formula  symmetry  theory  atomic volume [A^3/atom]
Ca2UCdO6  Fm-3m  MACE-MPA-0 (machine-learned potential)  15.6
Mg4Pd2GaAl  P-6  PBEsol  17.7